Computed values

## one Pt atom on free-standing monolayer 1T-HfSe2 with one Se vacancy in the upper face
HSE06+rVV10 on r2SCAN+rVV10 geometries results
remark: the same calculation in r2SCAN+rVV10 missed its lab check
binding energy (at its deepest site, against the free atom, positive if bound): 7.32 eV
energy relative to the free atom (at the transition state for passing through): -5.24 eV
energy relative to an adatom on the pristine sheet (at its deepest site): -2.99 eV
energy relative to an adatom on the pristine sheet (at the transition state for passing through): -0.91 eV

## diamond cubic Si, complex formed by a Pt substitutional and a B substitutional, charge +1, C3v symmetry, local vibrational mode: the only one, 2-fold degenerate
PBEsol at r2SCAN's lattice results
harmonic wavenumber (64-site cell, one k-point): 605 cm-1

## gaseous Fe(CO)3(OH2)⁻, doublet, in loosely held pieces, anion of: aquatricarbonyliron
ωB97X-D3(BJ) results
remark: a ground state's spin is unsure
zero-point energy: 1.280 eV

## perovskite BaZrO3, (001) film at +3% biaxial strain, space group Ima2
DFT (PBEsol) results
remark: not checked against measurements
strain energy relative to the stress-free cell: 126.7 meV per formula unit
mean in-plane stress (positive if tensile): 8.5 GPa

## oxidation by aqueous H2O2 of the Si–Si bond in silicon modeled as a Si(OH)2F–SiH3 cluster, stepwise oxidation mechanism, 3 additional explicit waters, etchant concentration 1 mol/L
ωB97M-V/SMD//B3LYP-D4 results
remark: this method missed its lab check
Gibbs energy of the reactant complex relative to the separated reactants (25 °C): 17.4 kJ/mol
Gibbs energy of the intermediate relative to the separated reactants (adduct, 25 °C): 52.6 kJ/mol
Gibbs energy of the second transition state relative to the separated reactants (Si-O forms, Si-Si breaks, O-O breaks and H transfer, 25 °C): 82.1 kJ/mol
Gibbs energy of the product complex relative to the separated reactants (25 °C): -535.3 kJ/mol

## 4H-SiC, Pd on the C site, 4H, hexagonal carbon site, +2 charge state, defect density 1e20 cm⁻³, electron-phonon scattering neglected, isotropic average
HSE06 (partly with r2SCAN force constants) + T-matrix and Boltzmann transport results
remark: the same calculation in r2SCAN missed its lab check on dopants that give free carriers; from a small supercell, whose images affect the defect strongly
lattice thermal conductivity at 300 K (with only the defect's mass change): 173 W/(m K)

## the gas-phase oxidative addition RuH2(PF3)3 + H2 → RuH4(PF3)3
transition-state theory with Eckart tunneling on r2SCAN-D4//ωB97X-D3(BJ) results
remark: the same calculation in ωB97M-V missed its lab check on rates; in ωB97M-V at 300 °C it's limited by collisions, so only an upper bound; overstated, as the saddle lies below the reactants; may be far slower at low pressure
log10 of the rate constant in cm³ molecule⁻¹ s⁻¹ (100 °C, high-pressure limit): -8.8
log10 of the rate constant in cm³ molecule⁻¹ s⁻¹ (200 °C, high-pressure limit): -8.8
log10 of the rate constant in cm³ molecule⁻¹ s⁻¹ (300 °C, high-pressure limit): -8.7
log10 of the rate constant in cm³ molecule⁻¹ s⁻¹ (400 °C, high-pressure limit): -8.7

## N2_ads on rhodium (111)
optB88-vdW//rev-vdW-DF2 results
remark: the same calculation in rev-vdW-DF2 missed its lab check on binding energies
harmonic free energy of adsorption at 10 Pa (200 °C): 0.47 eV
harmonic free energy of adsorption at 10 Pa (300 °C): 0.69 eV
harmonic free energy of adsorption at 10 Pa (400 °C): 0.90 eV

## aqueous conversion of [Nb(SO4)(OH)3(H2O)2] (distorted octahedral, singlet, ligand bound by 1 sulfuryl O) to [NbO(SO4)(OH)(H2O)3] (octahedral, singlet, ligand bound by 1 sulfuryl O), balanced by liquid water; ligand, in any protonation state: sulfate
r2SCAN-D4/SMD//B3LYP-D4 with no outer waters results
remark: not checked against measurements
standard Gibbs energy change at 25 °C: 12.1 kJ/mol

## amorphous SiO2 with 4.1 OH per nm², reaction O-[C3H9Si]* + SiH2(NEt2)2 → O-SiH2(NEt2)* + [C3H9Si]NEt2 (SiH2(NEt2)2 = bis(diethylamino)silane) at a full inhibitor layer of (dimethylamino)trimethylsilane (bound by SiMe3(NMe2) + H* → SiC3H9* + C2H7N; 2.8 per nm²), less one molecule per cell,, 1.45 nm² cell, gas at 10 Pa
transition-state theory on rev-vdW-DF2//r2SCAN+rVV10 results
remark: not checked against measurements; from a constrained structure, not a true saddle; one patch of a glass that a learned potential made; the slab has a lower form; with estimated vibrations
log10 of the rate constant of the reaction from the adsorbed state in s⁻¹ (250 °C): -9.5

## free-standing 2H-WS2 monolayer with Co at the S site
hybrid DFT (HSE06) results
remark: a hybrid suits the metal reservoir poorly; a lower bound, as the guest's own compounds aren't counted; not checked against measurements
formation energy when neutral (W-rich, with Co from hcp Co): 2.28 eV
formation energy when neutral (S-rich, with Co from hcp Co): 3.65 eV

## coherently strained Fe on Ir(110), 2-monolayer film
r2SCAN+rVV10 results
work function: 3.89 eV
shortest distance from the first layer to substrate Ir: 2.66 Å
Bader charge per atom of the first layer: 0.35 e
magnitude of the top layer's Hirshfeld spin moment per atom: 3.29 μB
top layer's d-band centre relative to the Fermi level: -1.63 eV

## surface reaction cyclo[CH(SiI2)CHCHCHCH]* → (C5H5)* + SiI2* over the Si-terminated (10-12) plane of TaSi2
optB88-vdW//rev-vdW-DF2 results
remark: the same calculation in rev-vdW-DF2 missed its lab check
activation barrier from the adsorbed reactant: 1.15 eV

## InGaZnO4 in a low-density amorphous state at 5.53 g/cm³, Ga atom (bonded to 4 O; 2.37 Å from the defect) at interstitial H (charge -1; as a hydroxyl; nearest metals Ga at 2.4 Å, Ga at 2.5 Å, Zn at 2.5 Å, Zn at 2.7 Å and In at 2.9 Å)
LAK on r2SCAN geometries results
remark: such values missed their lab check; a learned potential made the glass; metals trap two of the electrons, and in HSE06 such forms are almost never as stable as charge +1; includes a lasting rearrangement of the glass
quadrupole coupling C_Q of ⁷¹Ga: -16.6 MHz

## surface-fluorinated α-Al2O3(0001), 10.2 F nm⁻², reaction Al(NMe2)* + F* + Ga(NMe2)3(g) → Al(NMe2)2* + GaF(NMe2)2(g) at a top Al atom (originally bonded to 3 F and 3 O), 1.37 nm² supercell with the surface rebuilt
rev-vdW-DF2//r2SCAN+rVV10 results
remark: not checked against measurements; the starting site has a lower form; the surface has many rebuilt forms, and lower ones may exist
reaction energy of the ligand's uptake: -0.18 eV

## gaseous Mo(OH)2, name: dihydroxomolybdenum
ωB97X-D3(BJ) results
zero-point energy: 0.700 eV
lowest harmonic wavenumber: 129 cm-1
highest harmonic wavenumber: 3886 cm-1

## β-Si3N4 (P6_3/m, No. 176), complex formed by O on the N site and Mg on the Si site, -1 charge state, on the 3-fold coordinated N site (N–Si = 1.73 Å)
DFT (r2SCAN) results
remark: such values missed their lab check
initial-state N 1s binding-energy shift from the perfect crystal (mean over 2 atoms 3.1 Å from the defect's centre): -0.21 eV
initial-state Si 2p binding-energy shift from the perfect crystal (mean over 2 atoms 3.1 Å from the defect's centre): -1.04 eV
initial-state N 1s binding-energy shift from the perfect crystal (mean over 2 atoms 3.4 Å from the defect's centre): -0.17 eV
initial-state Si 2p binding-energy shift from the perfect crystal (one atom 3.5 Å from the defect's centre): -0.98 eV
initial-state N 1s binding-energy shift from the perfect crystal (one atom 3.6 Å from the defect's centre): -0.28 eV
initial-state Si 2p binding-energy shift from the perfect crystal (mean over 2 atoms 3.7 Å from the defect's centre): -1.00 eV

## one CH4 molecule on freestanding N-doped porous graphene (pore of one missing six-atom ring, 6 substitutional N atoms at the rim), dissociated and chemisorbed
r2SCAN+rVV10 results
remark: one such state, which may not be the lowest
largest displacement of an atom of the sheet: 0.38 Å
net spin moment: 0.00 μB

## wurtzite Al0.75Sc0.25N alloyed with Y at 8.33% of the cation sites, (0001) film, +3% biaxial strain, Al32Sc12Y4N48 SQS cell, homogeneous polarization switching via the h-BN-like structure
HSE06 on r2SCAN+rVV10 geometries results
remark: not checked against measurements
switching barrier: 109.3 meV per formula unit

## single interstitial Cd atom in a-InGaZnO4, EF halfway between the valence and conduction band edges
HSE06 on r2SCAN geometries results
remark: not checked against measurements; a learned potential made the glass
most stable charge state: 2 e

## isolated Si⁰–Rb⁰ atom pair, classical trajectories on the repulsive branch of the lowest potential curve found, Rb impinging on stationary Si, laboratory impact energy
scalar-relativistic r2SCAN results
remark: not checked against measurements
nuclear stopping cross section (at 404 eV): 601 eV Å²
nuclear stopping cross section (at 1213 eV): 1000 eV Å²
nuclear stopping cross section (at 4043 eV): 1590 eV Å²
nuclear stopping cross section (at 12130 eV): 2210 eV Å²

## CHCHCCHCH_ads on molybdenum (110)
rev-vdW-DF2 results
net Bader charge on the adsorbate: -1.92 e
work function change on adsorption (one adsorbate per 1.12 nm²): -0.31 eV
highest harmonic wavenumber of the adsorbate: 2973 cm-1

## monoclinic ZrO2, complex formed by an interstitial H atom and an interstitial H atom, charge 0, atom: Zr with 2 H at 2.06 to 2.11 Å and 7 O at 2.09 to 2.27 Å, 2.1 Å from the defect
DFT (r2SCAN) results
Bader charge of Zr (ground state): 2.64 e
change in the Bader charge of Zr (from the perfect crystal): -0.02 e

## zinc blende Si0.5Ge0.5 (F-43m, No. 216), complex formed by P on the Si site and P on the Ge site, an ordered alloy, charge 0, atom: P with 3 Si at 2.24 to 2.26 Å, part of the defect
PBEsol ΔSCF on r2SCAN geometries results
remark: such values missed their lab check, which had only other elements; one k-point can split like atoms by about 0.3 eV
core-level P 2p binding-energy shift (relative to P on Ge's site at charge +1): -1.46 eV

## Σ49 (853)[-111] symmetric tilt grain boundary in bcc Ta
DFT (r2SCAN) results
radius of the largest interstitial hole, to the nearest nucleus: 2.03 Å

## ordered InAs0.25P0.75 (P-43m, No. 215), H on the P site, chemically ordered alloy, elemental reservoirs (Δμi = 0 for all species)
r2SCAN+rVV10 with HSE06 band edges results
remark: not checked against measurements
formation energy with Fermi level in mid gap: 2.40 eV
most stable charge with Fermi level in mid gap: 0.00 e

## dissociative attachment of a free electron to AsF2Cl (gas phase, products AsF2⁻ and Cl)
CCSD(T)//ωB97X-D3(BJ) results
remark: not checked against measurements
thermochemical threshold energy at 0 K: 2.32 eV

## metal-ferroelectric-metal stack of (001)-oriented P4mm PbTiO3 and Pt(001) electrodes at zero bias, 16 cation planes thick, ending in TiO2 below and PbO above, fcc Pt strained to fit the film, abrupt single-domain model, polarized toward the top interface
PBEsol with a finer k-mesh on r2SCAN+rVV10 geometries results
remark: the same calculation in HSE06 missed its lab check
electron barrier (interface that the polarization points away from): 0.80 eV
electron barrier (interface that the polarization points toward): 0.74 eV
hole barrier (interface that the polarization points away from): 0.90 eV
hole barrier (interface that the polarization points toward): 0.96 eV

## bare InP(110), surface In atom (bonded to 3 P, and to N of the adsorbate; 0.1 Å below the adsorbate-free surface's top heavy atom; one of 2 alike) beside the adsorbed product of the step Hf(NMe2)4 → Hf(NMe2)3* + NMe2*, coverage 0.68 per nm²
HSE06 ΔSCF on r2SCAN+rVV10 geometries results
remark: its lab check passed, but had no case like this; its calibration, in a metal, may not carry over; the product may have lower forms
core-level In 3d5/2 binding energy (from the vacuum level of the adsorbate-free surface, calibrated to one measured line): 448.92 eV

## Ge segregant at the coincidence interface between Cu(111) and β-Si3N4(0001), ground-state solute site, one solute per 0.50 nm² of interface, lattice-matched at 9:1 surface cells with a 0° twist, Si3N4 strained by -0.3% and -0.3%
DFT (r2SCAN) results
remark: an idealized interface, with no sites tried inside the Si3N4
shortest Ge-Cu distance from the solute: 2.50 Å
Bader charge of the Ge solute: -0.03 e
Voronoi volume of the Ge solute: 13.2 Å³

## amorphous Ga-Zn oxide (Ga:Zn = 1:5), H atom (neighbours Ga at 1.57 Å (which has 3 O); nearest O at 2.62 and 2.78 Å) at an O vacancy holding one H (charge 0; as H on metal; the missing O was bonded to 1 Ga and 2 Zn; nearest metals Ga at 1.6 Å, Zn at 2.1 Å, Zn at 2.9 Å, Zn at 3.1 Å and Zn at 3.5 Å)
HSE06 on r2SCAN geometries results
remark: not checked against measurements; a learned potential made the glass; this form is never the stable one in HSE06
isotropic ¹H hyperfine coupling: 17.3 MHz
principal ¹H hyperfine value (smallest in size): 14.5 MHz
principal ¹H hyperfine value (middle in size): 15.4 MHz
principal ¹H hyperfine value (largest in size): 21.9 MHz

## hydroxylated (-111) surface of monoclinic HfO2, bearing 2.3 terminal and 2.3 bridging OH groups per square nanometre, reaction O-H* + Hf(MeCp)2Me(OMe) → O-Hf(MeCp)2(OMe)* + CH4 (first ligand exchange), 1.31 nm² supercell
RPBE//r2SCAN+rVV10 results
remark: not checked against measurements; other bonds change too
reaction energy (from the separated reactants to the separated products): -0.47 eV
reaction energy (from the separated reactants to the adsorbed products, before desorption): -0.26 eV
desorption energy of the gaseous product: -0.22 eV